Simulation summary

| Crystal | Case | Method | Remark | Result |
|---|---|---|---|---|
| thermal ALD of CoSi2 on its own Si-terminated (111) face with [CoCl2(tmeda)] in the first half-cycle and SiH3CH3 in the second | doses: 10 Pa for 2 s then 100 Pa for 10 s, with 5 s purges, tmeda: tetramethylethylenediamine | a mean-field microkinetic model on RPBE//rev-vdW-DF2 (worse than guessing on published processes) | this model missed its lab check; growth from the precursor alone may be false; the precursor already loosens a ligand as it lands; the model has no sink for the precursor's carbon, so any that stays limits growth; some by-products' volatility is assumed; saturation is unsure, as dense layers rebuild the surface; no growth of CoSi2; that may be false, as this functional puts deposition too far uphill | net Co loading per cycle at T = 100 °C 0.00 atoms/nm²; net Si loading per cycle at T = 100 °C 0.00 atoms/nm²; net Co loading per cycle at T = 200 °C 0.00 atoms/nm²; net Si loading per cycle at T = 200 °C 0.00 atoms/nm²; net Co loading per cycle at T = 300 °C 0.00 atoms/nm²; net Si loading per cycle at T = 300 °C 0.00 atoms/nm² |
| thermally activated (plasma-free) ALD of CoSi on CoSi(100) exposing both Co and Si, half-cycles in the order Co(CH2CHCH2)(CO)3, SiH3N(CH3)2 | doses: 10 Pa for 2 s then 100 Pa for 10 s, with 5 s purges | a mean-field microkinetic model on RPBE//rev-vdW-DF2 (worse than guessing on published processes) | this model missed its lab check; growth from the precursor alone may be false; the model has no sink for the precursor's carbon, so any that stays limits growth; no growth of CoSi, with solid C favoured; that may be false, as this functional puts deposition too far uphill; not yet steady | net Co loading per cycle at T = 100 °C 0.0060 atoms/nm²; net Si loading per cycle at T = 100 °C 0.012 atoms/nm² |